Calculated properties

1. CaFeOSe (P21): DFT-HSE06 magnetic moment per atom 0.00 μ_B/atom